LaIr$_3$PtBe$_4$ (No. 107) by r2SCAN → density 12.39 g/cm³, cohesive energy 5.80 eV/atom, states at Fermi level 0.28 per eV per atom
CoS (P63mc) by r2SCAN → density 4.22 g/cm³, energy above competing phases 23 meV/atom, cohesive energy 4.33 eV/atom [lab value: CoS (P63/mmc): density = 5.45 g/cm³ (sulfur-rich CoS1+x, x = 0.04-0.13), cohesive energy = 4.1 eV per atom]
MgH$_2$SO$_4$F$_2$ (No. 14) by r2SCAN+rVV10 → density 2.35 g/cm³, energy above competing phases 50 meV/atom, cohesive energy 4.25 eV/atom
LiAuSb (F-43m) by r2SCAN → density 8.53 g/cm³, energy above competing phases -90 meV/atom, states at Fermi level 0.38 per eV per atom
Ba$_3$Cu$_6$O$_8$Br$_2$ (No. 123) by r2SCAN+rVV10 → density 5.16 g/cm³, energy above competing phases 42 meV/atom, cohesive energy 4.51 eV/atom, states at Fermi level 0.15 per eV per atom
Mn4CrS5 (I-4) by r2SCAN+rVV10 → density 3.47 g/cm³, energy above competing phases 76 meV/atom, cohesive energy 4.29 eV/atom
TaMoO$_4$ (No. 12) by r2SCAN → density 8.15 g/cm³, energy above competing phases 62 meV/atom, cohesive energy 6.69 eV/atom
CsKFe2O4 (C2221) by r2SCAN → density 4.13 g/cm³, energy above competing phases 9 meV/atom, cohesive energy 4.55 eV/atom
Zn$_4$Sn$_3$ON$_6$ (No. 119) by r2SCAN → density 6.45 g/cm³, energy above competing phases 12 meV/atom, cohesive energy 3.67 eV/atom
SrGaGe2 (P-3m1) by r2SCAN → density 5.23 g/cm³, cohesive energy 3.56 eV/atom, states at Fermi level 0.13 per eV per atom
LuPtSn (No. 189) by r2SCAN → density 12.97 g/cm³, states at Fermi level 0.30 per eV per atom
CsFeSe2 (I-42d) by r2SCAN+rVV10 → density 4.56 g/cm³, energy above competing phases 96 meV/atom, cohesive energy 3.66 eV/atom
Si3H3OBr7·H2O (P1) by r2SCAN+D4 → density 2.68 g/cm³, energy above competing phases 132 meV/atom
CoO(OH)·H2O (P1), no spin by r2SCAN+rVV10 → density 3.79 g/cm³, cohesive energy 4.09 eV/atom [lab value: Co(OH)3 (phase not stated): density = 4.46 g/cm³]
GdMgIn (P-62m) by r2SCAN → density 6.32 g/cm³, cohesive energy 3.19 eV/atom, states at Fermi level 0.15 per eV per atom
NbVCl6 (R-3) by r2SCAN+U → density 3.20 g/cm³, energy above competing phases 77 meV/atom